Within r2SCAN, PrBS3 [Pna21] is found to have a largest thickness-shear coupling k² of 3.2 %, a highest transverse thin-film piezoelectric coefficient e31,f of 0.37 C/m2 and a highest figure of merit for piezoelectric energy harvesting of 1.3 GPa. Within r²SCAN+rVV10, Sc2Te3 [Fddd] is found to have a phonon contribution to the Helmholtz free energy (T = 50 K) of 24 meV atom⁻¹, a phonon contribution to the Helmholtz free energy (T = 100 K) of 18 meV atom⁻¹, a phonon contribution to the Helmholtz free energy (T = 200 K) of -6 meV atom⁻¹, a phonon contribution to the Helmholtz free energy (T = 298 K) of -41 meV atom⁻¹, a phonon contribution to the Helmholtz free energy (T = 600 K) of -194 meV atom⁻¹ and a phonon contribution to the Helmholtz free energy (T = 1000 K) of -456 meV atom⁻¹. La2CuN2F2 [I4/mmm] (300 K) was studied in r2SCAN (remark: metallic, and in good metals electrons carry most of the heat; the lattice part leaves out scattering by electrons, so may be too high), where its phonon thermal conductivity equals 5.5 W/(m K), its isotope-pure lattice thermal conductivity (LTC) equals 5.5 W/(m K), its κ_lat (grain size 100 nm) equals 4.0 W/(m K), its lattice component of thermal diffusivity equals 2.2 mm²/s, its isochoric heat capacity per unit volume equals 2.45 MJ/(m³ K) and its heat-capacity-weighted mean anharmonic linewidth relative to frequency (%) equals 3.0. Al2GeO4(OH)2 [C2/c] was studied in r2SCAN, where its high-frequency dielectric constant equals 2.95, its phonon contribution to the static permittivity equals 4.68, its optical refractive index equals 1.72, its birefringence equals 0.031, its reflectance in the transparent region below the gap equals 0.070 and its αel equals 9.22 Å³ per formula unit. Within r²SCAN+SOC, conduction electrons in ordered MgTe0.5Se0.5 [P3m1] is found to have a 600 K Seebeck coefficient when doped to 1e+18 carriers per cubic centimeter of -396 μV/K, a 600 K Seebeck coefficient when doped to 1e+19 carriers per cubic centimeter of -206 μV/K and a 600 K Seebeck coefficient when doped to 1e+20 carriers per cubic centimeter of -67 μV/K. Holes in La2ZnTiO6 [P21/c] was studied in HSE06+SOC, where its 600 K Seebeck coefficient when doped to 1e+18 carriers per cubic centimeter equals 731 μV/K, its 600 K Seebeck coefficient when doped to 1e+19 carriers per cubic centimeter equals 533 μV/K, its 600 K Seebeck coefficient when doped to 1e+20 carriers per cubic centimeter equals 342 μV/K and its 600 K Seebeck coefficient when doped to 1e+21 carriers per cubic centimeter equals 177 μV/K. AuGaSe2 [P42/m] was studied in r²SCAN+rVV10, where its rate of change of the top mode's frequency with pressure equals 2.9 cm-1/GPa, its mode Grüneisen parameter γ of the highest optical phonon equals 0.15, its minimum mode Grüneisen parameter for frequencies at or above 50 cm-1 equals -1.0 and its K0 equals 15 GPa. MgPtSc2O6 [R-3] was studied in r2SCAN, where its per-axis rms displacement of Mg atoms from equilibrium at 0 K equals 0.049 Å, its per-axis rms displacement of Pt atoms from equilibrium at 0 K equals 0.025 Å, its per-axis rms displacement of Sc atoms from equilibrium at 0 K equals 0.041 Å and its per-axis rms displacement of O atoms from equilibrium at 0 K equals 0.053 Å. Within r2SCAN, Mg2GaSbO6 [R3] is found to have a highest linear electro-optical (Pockels) coefficient of 1.39 pm/V, a largest product of the cubed refractive index and the Pockels coefficient of 9.74 pm/V and a maximum n³r/ε with ε along the applied field of 0.74 pm/V. Zn4SeS3 [P-43m] was studied in r2SCAN, where its per-axis rms displacement of Zn atoms from equilibrium at 298 K equals 0.104 Å, its per-axis rms displacement of Se atoms from equilibrium at 298 K equals 0.090 Å and its per-axis rms displacement of S atoms from equilibrium at 298 K equals 0.091 Å. monoclinic ThC2 was studied in r2SCAN, where its phonon contribution to the Helmholtz free energy (T = 50 K) equals 76 meV atom⁻¹, its phonon contribution to the Helmholtz free energy (T = 100 K) equals 74 meV atom⁻¹, its phonon contribution to the Helmholtz free energy (T = 200 K) equals 61 meV atom⁻¹, its phonon contribution to the Helmholtz free energy (T = 298 K) equals 42 meV atom⁻¹, its phonon contribution to the Helmholtz free energy (T = 600 K) equals -53 meV atom⁻¹ and its phonon contribution to the Helmholtz free energy (T = 1000 K) equals -233 meV atom⁻¹. Within r²SCAN and r²SCAN+rVV10, RbSbS2 [P-1] is found to have a high-frequency dielectric constant of 5.17, a phonon contribution to the static permittivity of 14.2, an optical refractive index of 2.27, a birefringence of 0.581, a reflectance in the transparent region below the gap of 0.151 and an αel of 16.3 Å³ per formula unit. Ga2SiTe [I-42d] was studied in r²SCAN+rVV10 (remark: without LO-TO splitting), where its top zone-centre optical mode equals 412 cm^-1. Within r2SCAN, Eu2H3Cl [P-3m1] (300 K) is found to have a κL along a in a single 100 nm grain of 2.9 W/(m K), a phonon thermal conductivity in the b direction inside one 100 nm grain of 2.9 W/(m K) and a κL along c in a single 100 nm grain of 1.3 W/(m K). K2PtS2 [Immm] (600 K) was studied in r2SCAN, where its phonon thermal conductivity equals 1.8 W/(m K), its isotope-pure lattice thermal conductivity (LTC) equals 1.8 W/(m K), its κ_lat (grain size 100 nm) equals 1.5 W/(m K), its lattice component of thermal diffusivity equals 1.1 mm²/s, its isochoric heat capacity per unit volume equals 1.68 MJ/(m³ K) and its heat-capacity-weighted mean anharmonic linewidth relative to frequency (%) equals 4.8. Within r2SCAN, Na2O2 [P-62m] is found to have a phonon contribution to the Helmholtz free energy (T = 50 K) of 54 meV atom⁻¹, a phonon contribution to the Helmholtz free energy (T = 100 K) of 53 meV atom⁻¹, a phonon contribution to the Helmholtz free energy (T = 200 K) of 43 meV atom⁻¹, a phonon contribution to the Helmholtz free energy (T = 298 K) of 24 meV atom⁻¹, a phonon contribution to the Helmholtz free energy (T = 600 K) of -73 meV atom⁻¹ and a phonon contribution to the Helmholtz free energy (T = 1000 K) of -258 meV atom⁻¹.